DFT results

Compound & Theory & Result \\
\hline
CH3NC(CH3)(O)NCH3* on Ni(111) & rev-vdW-DF2 & nearest-neighbour N_ads–Ni_surf distance 1.94 Å; nearest-neighbour O_ads–Ni_surf distance 1.86 Å; maximum C–N bond distance in the adsorbate 1.54 Å; internal C-C bond length of the adsorbate 1.53 Å; internal C-O bond length of the adsorbate 1.35 Å \\
SiI2N(C(CH3)(NCH(CH3)2))(CH(CH3)2) adsorbed on Ni-terminated δ-Ni2Si(100) (axes b < a < c) & rev-vdW-DF2 & nearest-neighbour N_ads–Ni_surf distance 1.99 Å; nearest-neighbour Si_ads–Ni_surf distance 2.16 Å; d_min(Si_ads-Si_surf) 2.88 Å; nearest-neighbour I_ads–Ni_surf distance 2.60 Å; max. C-C bond length (adsorbate) 1.53 Å; maximum C–N bond distance in the adsorbate 1.51 Å \\